Simulation summary

PBEsol gives MgPbSe2 (magnesium lead selenide) (R3m, no. 160) a c13 of 38.28 GPa, a c33 of 118.5 GPa, a c44 of 29.97 GPa, a νH of 0.304, a longitudinal wave velocity of the polycrystalline aggregate of 3.700 km s⁻¹ and a vt (polycrystal) of 1.962 km s⁻¹. rVV10 gives a Sb atom occupying a W lattice site (site 2 of 4) in C2SiW (R3m, no. 160) (25% Sb-doped) an electronic density of states near the Fermi level (within about 0.4 eV) of 0.362 states/eV per atom. HSE06 predicts that a neutral vacancy on the Sn sublattice (3-fold site) in F2OSn2 (C2/m, no. 12) (30-atom simulation cell) has a calculated largest gap near EF of 2.024 eV and a calculated HOMO-LUMO gap of 2.024 eV. r2SCAN predicts that a neutral vacancy on the P sublattice (site 3 of 4) in Al3As2In3P4 (P3m1, no. 156) (36-atom simulation cell) has a largest atomic spin magnetic moment of 0.100 μ_B. r2SCAN predicts that the W-Co-Rh compound W3Co2Rh (P-1, no. 2) has a volume per atom of 13.5 Å³ per atom. HISS predicts that a neutral Ti-on-Ir antisite in TiIrSi (P31m) (27-atom cell) (remark: doubtful: the average over energy may be far from the value at the Fermi level itself, and can even change the other way) has an electronic density of states near the Fermi level (within about 0.4 eV) of 0.289 states/eV per atom. HSE06 gives a (10-10) slab of Mg-Pd-Ga compound Mg2PdGa3 (P63/mmc, no. 194) (9.0 Å thick film) (remark: doubtful: it includes the strain energy of another functional's geometry) a surface energy γ of 0.72 J m⁻². HISS predicts that a neutral Al interstitial in Mg-Cu-Al compound Mg14CuAl (P-6m2, no. 187) (48-atom simulation cell) has an electronic density of states near the Fermi level (within about 0.4 eV) of 0.313 states/eV per atom. r2SCAN predicts that the (100) surface of Hf2NbCN2 (I4mm) (9.5 Å film) has an electronic density of states near the Fermi level (within about 0.2 eV) of 0.426 states/eV per atom. PBEsol predicts that a (110) slab of Mg-Zn-Ga compound Mg2Zn3Ga4 (Fmmm, no. 69) (4.4 Å thick film) has a calculated Eg of 0.00 eV. r2SCAN+rVV10 predicts that the (111) surface of vacancy-ordered double perovskite K2TiCl6 (Fm-3m) (22.5 Å film) has a calculated Eg (direct) of 2.404 eV. PBEsol predicts that AlInN4ScY (Cm, no. 8) has a calculated Eg of 1.23 eV.